LDA predicts that LaAuO in P4/nmm has a conduction-band effective mass of 0.30 m_e.
PBEsol gives RhScLiAs in F-43m, no. 216 a conduction-band effective mass of 1.63 m_e.
PBEsol gives Ca2AgAlTe4 in I-42m a conduction-band effective mass of 0.20 m_e.
PBEsol predicts that AuLiO2 in Cmcm, no. 63 has a conduction-band effective mass of 0.84 m_e.
r2SCAN+rVV10 gives ordered Mg0.5Cd0.5GeP2 in I-4, no. 82 (remark: doubtful) a conduction-band effective mass of 0.38 m_e.
TASK gives Cd7Se6Te in R3m, no. 160 a conduction-band effective mass of 0.14 m_e.
AK13 predicts that LiSb3O4I2 in Amm2, no. 38 has a conduction-band effective mass of 0.53 m_e.
r²SCAN predicts that NbNaS3 in R-3, no. 148 has a conduction-band effective mass of 1.02 m_e.
LDA predicts that ordered GaP0.25As0.25Sb0.5 in Pmm2, no. 25 (remark: doubtful: the gap is so narrow that the bands may be inverted) has a conduction-band effective mass of 0.02 m_e.
PBEsol gives Ga2Zn2MgO6 in R3m, no. 160 a conduction-band effective mass of 0.22 m_e.
LDA gives InCuSiSe4 in I-4, no. 82 a conduction-band effective mass of 0.15 m_e.
PBEsol gives Sn3Pt3ScLu2Li3 in Imm2, no. 44 (remark: doubtful) a conduction-band effective mass of 1.28 m_e.
AM05 predicts that VAlCa2O6 in Fm-3m, no. 225 (remark: doubtful) has a conduction-band effective mass of 1.13 m_e.
r²SCAN predicts that InAg2KCl6 in R-3, no. 148 has a conduction-band effective mass of 0.60 m_e.
PBEsol gives Ga2Se5 in I4/m, no. 87 a conduction-band effective mass of 0.19 m_e.
PBEsol gives Al7PSb6 in I-4m2 a conduction-band effective mass of 0.21 m_e.
PBEsol predicts that MgB2Se3S in Cm has a conduction-band effective mass of 0.52 m_e.
PBEsol+D4 predicts that ordered Cs0.5Rb0.5NaS in P4mm, no. 99 has a conduction-band effective mass of 0.28 m_e.
rVV10 gives ordered Mg0.25Zn0.75Se in P-43m, no. 215 a conduction-band effective mass of 0.11 m_e.
GAM predicts that CuAg2AsO4 in P1, no. 1 (remark: doubtful: the gap is so narrow that the bands may be inverted) has a conduction-band effective mass of 0.98 m_e.
mBEEF gives ordered Cs0.5K0.5LiSe in P4mm, no. 99 a conduction-band effective mass of 0.37 m_e.
HSE06 predicts that MgPb2SSe2 in Imm2, no. 44 has a conduction-band effective mass of 0.22 m_e.
PBEsol predicts that Rb2SrSe2O8 in R-3m has a conduction-band effective mass of 0.50 m_e.
PBEsol predicts that Zn2Be3Se2Te3 in R3m, no. 160 has a conduction-band effective mass of 0.18 m_e.
HSE06+D3(BJ) gives SnZr2S3Se3 in P3m1 a conduction-band effective mass of 0.46 m_e.
PBEsol gives ordered Cs0.5Rb0.5Br2 in C2/m, no. 12 (remark: doubtful) a conduction-band effective mass of 0.74 m_e.
PBEsol+D3(BJ) predicts that ZnBaAsI in R-3m, no. 166 has a conduction-band effective mass of 0.14 m_e.
r²SCAN predicts that Rb2AsCl5 in I4mm, no. 107 (remark: doubtful) has a conduction-band effective mass of 0.86 m_e.
PBEsol gives PbBi2TiO6 in R3 a conduction-band effective mass of 0.92 m_e.
revTPSS predicts that Al2SeSCl2 in P-1, no. 2 (remark: doubtful) has a conduction-band effective mass of 0.48 m_e.
HSE06 gives NaBrF2 in P63/mmc, no. 194 a conduction-band effective mass of 0.77 m_e.
LDA predicts that Cd2MgSTe2 in C2, no. 5 (remark: doubtful: the gap is so narrow that the bands may be inverted) has a conduction-band effective mass of 0.07 m_e.